Compound & Space group & Method & Remark & Formation energy [eV/atom] \\
\hline
WReSe$_2$Te$_2$ & P3m1 & MACE-MPA-0 (machine-learned potential) & doubtful: it includes the strain energy of another functional's geometry & -0.13 \\